According to RPBE, C15 LaRu2 (Fd-3m, cubic) has a formation energy per atom of -0.09 eV atom⁻¹. According to r²SCAN, lanthanum copper oxytelluride (P4/nmm, tetragonal) has a formation energy per atom of -2.08 eV atom⁻¹.